First-principles data

Calculations on Al₃Zr₆CN₂ [C2/m] with r2SCAN-L yield a DOS near EF (about ±0.4 eV) of 0.364 states/eV per atom.